First-principles data

| Compound | Symmetry | Method | Result |
|---|---|---|---|
| rhombohedral YPt2NiGa4 | R-3m, #166 | DFT (r2SCAN) | density of states within about 0.2 eV of the Fermi level 0.398 states/eV per atom |
| hexagonal Ti2WRuN4 | P-6m2, #187 | HISS | density of states within about 0.2 eV of the Fermi level 0.346 states/eV per atom |
| Mo3Re5 | P4/mmm | DFT (PBEsol) | density of states within about 0.2 eV of the Fermi level 0.868 states/eV per atom |
| DyNi2Pb | Fm-3m | DFT (PBEsol) | density of states within about 0.2 eV of the Fermi level 2.504 states/eV per atom; mean Fermi velocity 1.142 10⁵ m/s; spin polarisation near the Fermi level -72.39 %; largest spin moment on one atom 4.782 μB |